When Fe3Co2Ni (P4/mmm) is calculated with DFT (PBEsol), the magnetization M is 2.1 μB per atom. When NbWCo4 (F-43m) is calculated with AM05, the magnetization M is 0.1 μB per atom. When CoNi2Fe2 (I4/mmm) is calculated with DFT (PBE), the magnetization M is 1.7 μB per atom. When Co₃IrSiGe (Pm) is calculated with DFT (PBE), the magnetization M is 0.3 μB per atom.